Simulation summary

According to DFT-r2SCAN, Cl on O's site in amorphous In-Ga-Zn oxide (In:Ga:Zn = 5:1:3) (at an O site originally bonded to Ga at 1.79 Å, Zn at 1.88 Å, In at 2.10 Å) (remark: a learned potential made the glass; not checked against measurements; one site in one model) has a Fermi level, counted upwards from the conduction band minimum, at which the ion takes two electrons and parts into a neutral O vacancy and a distant ion (charge +1) of 0.30 eV.

According to DFT-r2SCAN, amorphous indium gallium oxide (1:5 In:Ga) with one O replaced by F (O site originally coordinated by two Ga at 1.84 and 1.87 Å and one In at 2.09 Å) (remark: a learned potential made the glass; not checked against measurements; one site in one model; includes a lasting rearrangement of the glass) has a Fermi level, counted upwards from the conduction band minimum, at which the ion takes two electrons and parts into a neutral O vacancy and a distant ion (charge +1) of 0.79 eV.

At the DFT-HSE06 level, F on O's site in amorphous In-Ga oxide (In:Ga = 2:1) (at an O site originally bonded to Ga at 1.84 Å, In at 2.11 Å, In at 2.20 Å) (remark: a learned potential made the glass; not checked against measurements; one site in one model) shows a Fermi level, counted upwards from the conduction band minimum, at which the ion takes two electrons and parts into a neutral O vacancy and a distant ion (charge +1) of 0.99 eV.

According to HISS, F on O's site in amorphous In-Ga-Zn oxide (In:Ga:Zn = 2:1:2) (at an O site originally bonded to Ga at 1.80 Å, Zn at 1.96 Å, In at 2.10 Å) (remark: a learned potential made the glass; not checked against measurements; one site in one model) has a Fermi level, counted upwards from the conduction band minimum, at which the ion takes two electrons and parts into a neutral O vacancy and a distant ion (charge +1) of -0.11 eV.

At the DD-PBE0 level, F on O's site in amorphous In-Zn oxide (In:Zn = 2:1) (at an O site originally bonded to Zn at 1.98 Å, In at 2.12 Å, In at 2.12 Å, In at 2.59 Å) (remark: a learned potential made the glass; not checked against measurements; one site in one model) shows a Fermi level, counted upwards from the conduction band minimum, at which the ion takes two electrons and parts into a neutral O vacancy and a distant ion (charge +1) of 1.09 eV.

According to DD-PBE0, fluorine incorporated in place of oxygen in an amorphous oxide of In, Ga and Zn in the atomic ratio 2:1:1 (O site originally coordinated by Zn (1.97 Å) and three In (2.16, 2.18 and 2.26 Å)) (remark: a learned potential made the glass; not checked against measurements; one site in one model) has a Fermi level, counted upwards from the conduction band minimum, at which the ion takes two electrons and parts into a neutral O vacancy and a distant ion (charge +1) of 0.45 eV.

At the HSE06 (relaxed in HSE06) level, amorphous indium zinc oxide (1:1 In:Zn) with one O replaced by F (O site, original bond lengths Zn–O 1.96 Å, In–O 2.09 Å, In–O 2.14 Å, Zn–O 2.22 Å) (remark: a learned potential made the glass; not checked against measurements; one site in one model) shows a Fermi level, counted upwards from the conduction band minimum, at which the ion takes two electrons and parts into a neutral O vacancy and a distant ion (charge +1) of 0.66 eV.

According to DFT-r2SCAN, amorphous indium gallium oxide (3:1 In:Ga) with one O replaced by F (O site originally coordinated by two Ga at 1.84 and 1.88 Å and one In at 2.18 Å) (remark: a learned potential made the glass; not checked against measurements; one site in one model) has a Fermi level, counted upwards from the conduction band minimum, at which the ion takes two electrons and parts into a neutral O vacancy and a distant ion (charge +1) of 0.95 eV.

At the DFT-r2SCAN level, chlorine incorporated in place of oxygen in the amorphous InGaZnO4 network (O site with bonds of 1.97 Å to Zn, 2.01 Å to Ga, and 2.11 and 2.54 Å to In before substitution) (remark: a learned potential made the glass; not checked against measurements; one site in one model) shows a Fermi level, counted upwards from the conduction band minimum, at which the ion takes two electrons and parts into a neutral O vacancy and a distant ion (charge +1) of 0.34 eV.

At the DFT-r2SCAN level, fluorine incorporated in place of oxygen in an amorphous oxide of In, Ga and Zn in the atomic ratio 10:1:1 (on a threefold-coordinated O site with In neighbors at 2.07, 2.10 and 2.16 Å in the pristine host) (remark: a learned potential made the glass; not checked against measurements; one site in one model) shows a Fermi level, counted upwards from the conduction band minimum, at which the ion takes two electrons and parts into a neutral O vacancy and a distant ion (charge +1) of 1.09 eV.

At the DFT-r2SCAN level, Cl on O's site in amorphous Ga-Zn oxide (Ga:Zn = 2:1) (at an O site originally bonded to Ga at 1.83 Å, Ga at 1.84 Å, Zn at 2.02 Å) (remark: a learned potential made the glass; not checked against measurements; one site in one model; includes a lasting rearrangement of the glass) shows a Fermi level, counted upwards from the conduction band minimum, at which the ion takes two electrons and parts into a neutral O vacancy and a distant ion (charge +1) of 0.40 eV.

At the DFT-r2SCAN level, fluorine incorporated in place of oxygen in the amorphous Ga2O3 network (on a threefold-coordinated O site with Ga neighbors at 1.81, 1.87 and 1.92 Å in the pristine host) (remark: a learned potential made the glass; not checked against measurements; one site in one model) shows a Fermi level, counted upwards from the conduction band minimum, at which the ion takes two electrons and parts into a neutral O vacancy and a distant ion (charge +1) of 0.13 eV.

At the DFT-r2SCAN level, Cl on O's site in amorphous Ga-Zn oxide (Ga:Zn = 1:1) (at an O site originally bonded to Ga at 1.84 Å, Ga at 1.86 Å, Zn at 1.94 Å) (remark: a learned potential made the glass; not checked against measurements; one site in one model; includes a lasting rearrangement of the glass) shows a Fermi level, counted upwards from the conduction band minimum, at which the ion takes two electrons and parts into a neutral O vacancy and a distant ion (charge +1) of 0.36 eV.

According to HSE06 (relaxed in HSE06), chlorine incorporated in place of oxygen in an amorphous oxide of In, Ga and Zn in the atomic ratio 2:3:1 (O site originally coordinated by two Ga at 1.84 and 1.87 Å and one In at 2.07 Å) (remark: a learned potential made the glass; not checked against measurements; one site in one model; includes a lasting rearrangement of the glass; the glass itself moved as HSE06 relaxed it) has a Fermi level, counted upwards from the conduction band minimum, at which the ion takes two electrons and parts into a neutral O vacancy and a distant ion (charge +1) of -0.08 eV.

According to DFT-HSE06, fluorine incorporated in place of oxygen in an amorphous oxide of In, Ga and Zn in the atomic ratio 2:1:3 (O site whose first coordination shell was In, Zn, In and In at 2.05, 2.16, 2.28 and 2.29 Å, respectively) (remark: a learned potential made the glass; not checked against measurements; one site in one model) has a Fermi level, counted upwards from the conduction band minimum, at which the ion takes two electrons and parts into a neutral O vacancy and a distant ion (charge +1) of 0.77 eV.

According to DD-PBE0, chlorine incorporated in place of oxygen in an amorphous oxide of In, Ga and Zn in the atomic ratio 1:3:6 (where the host O had bonds of 1.83 Å to Ga, 2.04 Å to Zn and 2.13 Å to In) (remark: a learned potential made the glass; not checked against measurements; one site in one model) has a Fermi level, counted upwards from the conduction band minimum, at which the ion takes two electrons and parts into a neutral O vacancy and a distant ion (charge +1) of 0.18 eV.